Calculated properties

| Compound | Symmetry | System | Theory | Remark | Result |
|---|---|---|---|---|---|
| theta-Al2O3 | C2/m | Mg on Al's site next to a vacancy of Al, charge -1, spin 3/2, on the Al site with 4 O at a mean 1.77 Å and the Al site with 6 O at a mean 1.93 Å, about Cs symmetry, nucleus: Al with 6 O at 1.82 to 1.95 Å, 4.78 Å from the atom with the most spin, mean of 2 alike | DD-PBE0 on HSE06 geometries | the ground state is unsure | ²⁷Al nuclear quadrupole coupling constant (NQCC) 5.19 MHz; Voronoi spin population of the atom -0.009 electrons |
| 2H-AlN | - | substitutional Y on the Al site adjacent to substitutional Zn on the Al site, charge 0, spin 1/2, about Cs symmetry, nucleus: Al with 4 N at 1.85 to 1.91 Å, 3.38 Å from the atom with the most spin, mean of 2 alike | HSE06 | the sign means little, as η is near 1 | ²⁷Al nuclear quadrupole coupling constant (NQCC) 3.34 MHz; ηQ 0.96 |